A (110) slab of Ru2HgSi (ruthenium mercury silicide) (P4/mmm) (4.1 Å film) was studied in GGA-PBEsol, where its density of states within about 0.2 eV of the Fermi level equals 1.717 states/eV per atom.

A (110) slab of Fe-Ni compound FeNi2 (Pmmm) (6.0 Å film) was studied in GGA-PBEsol, where its density of states within about 0.2 eV of the Fermi level equals 1.094 states/eV per atom, its spin polarisation near the Fermi level equals -63.17 % and its largest spin moment on one atom equals 2.831 μB.

A (101) slab of PtGe4 (platinum germanide) (P4/nbm) (5.7 Å film) was studied in GGA-PBEsol, where its density of states within about 0.2 eV of the Fermi level equals 0.400 states/eV per atom.

Within GGA-PBE, a (110) slab of TiNbGe4 (titanium niobium germanide) (F222) (6.5 Å film) is found to have a density of states within about 0.2 eV of the Fermi level of 0.515 states/eV per atom.